Computed values

r2SCAN gives a C dangling bond (backed by three Si) with added F near the interface of SiO2 on the polar faces of 4H-SiC (model 3) (0.9 Å into the 4H-SiC from interface 2, the C face, (000-1), of 4H-SiC against SiO2) (remark: one site in one model; shallow levels aren't counted; a lower structure may be missing) a charge state stable throughout the bandgap of 4H-SiC of 0.00 e.